DFT results

Compound, System, Theory, "min. d(Br–Pd), adsorbate Br to surface Pd [angstrom]", "min. d(H–Pd), adsorbate H to surface Pd [angstrom]"
HBr adsorbed on the bare (111) facet of Pd, "coverage 0.95 per nm², reacted: split into Br (on Pd) and H (on Pd), 1 Br-H bond opened", r²SCAN+rVV10, 2.54, 1.78